Calculated properties

ZnMe2 adsorbed on fluorinated monoclinic HfO2(-111), with 18.3 F per nm² (coverage 0.76 per nm², intact) was studied in r2SCAN+rVV10 (remark: the surface is metastable, as it has a lower form), where its minimum nonbonded Zn(ads)···F(surf) distance equals 2.89 Å and its largest Zn-C bond length change upon adsorption equals 0.011 Å. Within r2SCAN+rVV10, ZnMe2 adsorbed on fluorinated α-Al2O3(0001), with 15.3 bridging F per nm² (coverage 0.73 per nm², intact) is found to have a minimum nonbonded Zn(ads)···F(surf) distance of 3.23 Å.